Simulation summary

Cu6Sc2Ge in C2/m, no. 12 by DFT (r2SCAN) -> lattice constant a 8.536 Å, lattice constant b 5.254 Å, lattice constant c 5.834 Å, density 6.994 g/cm³, mean distance to the nearest neighbour 2.446 Å, β of the conventional cell 99.21 °
Mo2WS2Se4 in P3m1, no. 156 by r2SCAN+D3(BJ) -> lattice constant a 3.252 Å, lattice constant c 19.80 Å, density 6.918 g/cm³, mean distance to the nearest neighbour 2.486 Å
Mg2Cd2S3Se in R3m by hybrid DFT (HSE06) -> lattice constant a 4.129 Å, lattice constant c 40.52 Å, density 3.735 g/cm³, mean distance to the nearest neighbour 2.503 Å
MoRu5 in Cmmm, at 3 GPa by DFT (r2SCAN) -> lattice constant a 3.800 Å, lattice constant b 11.48 Å, lattice constant c 3.798 Å, density 12.05 g/cm³, mean distance to the nearest neighbour 2.668 Å, shortest distance from Ru to its first shell of neighbours 2.656 Å
Au2Pd in C2/m, no. 12, uniaxial strain ∥ [010]: -1.2% by DFT (r2SCAN) -> lattice constant a 8.998 Å, lattice constant b 4.023 Å, lattice constant c 5.777 Å, density 16.65 g/cm³, mean distance to the nearest neighbour 2.835 Å, shortest distance from Pd to its first shell of neighbours 2.826 Å
SiTe2 in Pa-3, no. 205 by DFT (r2SCAN) -> lattice constant a 6.795 Å, density 5.997 g/cm³, mean distance to the nearest neighbour 2.789 Å, shortest distance from Te to its first shell of neighbours 2.789 Å, longest distance from Te to its first shell of neighbours 3.349 Å; vs observed: SiTe2 (phase not stated): density 4.39 g/cm³
Al2LaSi2 in P-3m1, no. 164 by DFT (r2SCAN) -> lattice constant a 4.224 Å, lattice constant c 7.033 Å, density 3.805 g/cm³, mean distance to the nearest neighbour 2.639 Å
Al3Ag4 in I4mm, no. 107, +1.2% biaxial strain parallel to (001) by DFT (r2SCAN) -> lattice constant a 2.891 Å, lattice constant c 27.98 Å, density 7.279 g/cm³, mean distance to the nearest neighbour 2.821 Å, shortest distance from Ag to its first shell of neighbours 2.782 Å, longest distance from Ag to its first shell of neighbours 2.942 Å
MoTiNb2 in P4/mmm, no. 123 by DFT (r2SCAN) -> lattice constant a 3.213 Å, lattice constant c 6.627 Å, density 7.999 g/cm³, mean distance to the nearest neighbour 2.787 Å, shortest distance from Ti to its first shell of neighbours 2.865 Å, longest distance from Ti to its first shell of neighbours 3.313 Å
YbKBr3 in Pm-3m, no. 221, -0.75% biaxial strain parallel to (111) by hybrid DFT (HSE06) -> lattice constant a 5.629 Å, density 4.207 g/cm³, mean distance to the nearest neighbour 3.043 Å, shortest distance from Yb to its first shell of neighbours 2.815 Å, longest distance from Yb to its first shell of neighbours 2.815 Å, strain normal to the (111) plane 0.847 %
AsCl3 in R-3, at 6 GPa by HSE06+D3 -> lattice constant a 5.979 Å, lattice constant c 17.41 Å, density 3.351 g/cm³, mean distance to the nearest neighbour 2.204 Å, shortest distance from As to its first shell of neighbours 2.204 Å, longest distance from As to its first shell of neighbours 2.204 Å
In4LiY5 in P4/mmm, no. 123, at 4 GPa by DFT (r2SCAN) -> lattice constant a 3.550 Å, lattice constant c 19.53 Å, density 6.146 g/cm³, mean distance to the nearest neighbour 3.164 Å, shortest distance from In to its first shell of neighbours 3.155 Å, longest distance from In to its first shell of neighbours 4.027 Å
CoFeBa6C8 in P-1, no. 2 by DFT (PBEsol) -> lattice constant a 6.224 Å, lattice constant b 6.231 Å, lattice constant c 8.721 Å, density 5.376 g/cm³, mean distance to the nearest neighbour 1.958 Å
La2AsN in P4/mmm, +1.2% uniaxial strain along [110] by DFT (r2SCAN) -> lattice constant a 4.133 Å, lattice constant c 5.824 Å, density 6.121 g/cm³, mean distance to the nearest neighbour 2.902 Å, shortest distance from La to its first shell of neighbours 2.902 Å, longest distance from La to its first shell of neighbours 2.943 Å
MgSn5O6 in P4mm, at 6 GPa by rev-vdW-DF2 -> lattice constant a 3.815 Å, lattice constant c 12.73 Å, density 6.396 g/cm³, mean distance to the nearest neighbour 2.154 Å, shortest distance from Sn to its first shell of neighbours 2.208 Å, longest distance from Sn to its first shell of neighbours 2.240 Å
Ga4NP2Sb in Pm, no. 6 by DFT (r2SCAN) -> lattice constant a 6.630 Å, lattice constant b 3.778 Å, lattice constant c 6.696 Å, density 5.013 g/cm³, mean distance to the nearest neighbour 2.209 Å, β of the conventional cell 109.7 °